Simulation summary

CuRhO2 (P63/mmc) was studied in HSE06, where its HSE06 BTE lattice thermal conductivity κ_L in the best-conducting direction at 300 K equals 110.15 W/m·K. Within r²SCAN, LiPd3H4 (No. 66) is found to have a D_calc of 8.08 g cm⁻³, a formation energy with respect to competing phases of 15 meV per atom, a cohesive energy (E_coh) of 3.14 eV atom⁻¹ and a density of states at the Fermi level of 0.13 per eV per atom. MgTi3N4 (No. 221) was studied in G0W0 from r²SCAN, where its excited-electron lifetime at 2 eV from one-shot GW equals 3.0 fs, its hot-electron inelastic mean free path at 2 eV calculated with G0W0 equals 0.6 nm, its hot-electron inelastic mean free path at 5 eV calculated with G0W0 equals 0.5 nm, its G0W0 hole lifetime at 2 eV equals 10.4 fs and its hole IMFP at 2 eV (G0W0) equals 4.0 nm. Sc3CCl3 (I4132) was studied in r²SCAN, where its theoretical band gap equals 0.00 eV.